DFT results

r2SCAN molecular dynamics gives the recoil ejection of Si2HF3 from the surface of HF-modified H-Si(111) (originally one H on each top Si, 2.6 HF/nm² added) (kick along the outward normal to the group Si2HF3 as a whole, which has 2 Si-Si bonds to the surface and whose Si lies 2.96 Å below the highest atom, 1.15 nm² cell at 0 K, one trajectory after a recoil of 15.97 eV) a backward pull on the Si2HF3 unit 80.8 fs into the trajectory of 0.82 eV/Å.